In3AlGaN2P3 [Cm, monoclinic]
functional: HSEsol
computed band gap: 0.00 eV

In2Al2P3Sb [Amm2], Imm2 order
functional: HSE06@PBE
computed band gap: 1.24 eV

Al2PAs [Cm]
functional: HSE06@PBE
computed band gap: 2.16 eV

LiCoF4 [P21/c], +2% uniaxial strain along [100]
functional: DFT (PBE)
remark: not the ground state
computed band gap: 0.18 eV

cubic strontium stannate [Pm-3m, cubic]
functional: DFT (PBEsol)
computed band gap: 0.67 eV
observed: SrSnO3 (orthorhombic perovskite, Pnma): band gap 4.27 eV (indirect)

zirconium tungsten silicide ZrW3Si4 [Pmm2, orthorhombic], under +4.5% shear between [001] and [010]
functional: rSCAN
computed band gap: 0.00 eV

PbSnCSe [P3m1]
functional: rev-vdW-DF2
computed band gap: 0.00 eV

Al2AsSb [R3m, rhombohedral]
functional: PBEsol0
computed band gap: 1.68 eV

barium strontium titanium oxide Ba2SrTi3O9 [Pmm2, orthorhombic]
functional: PBE0
computed band gap: 4.04 eV

2H-aluminium phosphide
functional: GW (G0W0@PBEsol)
computed band gap: 2.76 eV
observed: AlP (zincblende, F-43m): band gap 2.41 eV (298 K, indirect)

ZrSSe [P3m1, trigonal]
functional: GW (G0W0@PBE)
computed band gap: 1.06 eV
observed: ZrSSe (P-3m1): band gap 1.46 eV (single crystal, n-type, approximate)

Pd-Ag-Cd-In compound PdAg4Cd2In [R-3m, rhombohedral]
functional: DFT (PBE)
computed band gap: 0.00 eV

BSbO4 [P3121, trigonal]
functional: HSEsol
computed band gap: 3.97 eV

CoNi3Ge2Si2 [Pm], +1.5% uniaxial strain along [010]
functional: DFT (PBEsol)
computed band gap: 0.00 eV

sodium lutetium silver iodide Na2LuAgI6 [Fm-3m, cubic]
functional: DFT (PBEsol)
computed band gap: 1.93 eV

β-magnesium diphosphate [C2/m, monoclinic], -1.6% (001) biaxial strain
functional: DFT (PBEsol)
computed band gap: 5.62 eV